Within r²SCAN, an O atom (bonded to 2 In, 1 Ga and 1 Zn at 1.93 to 2.25 Å) in amorphous InGaZnO4 (a-InGaZnO4) (melt-quench model no. 4, without defects) (remark: such values missed their lab check; a learned potential made the glass) is found to have a ¹⁷O quadrupole coupling constant (C_Q) of 2.30 MHz and a quadrupolar asymmetry parameter ηQ of 0.42.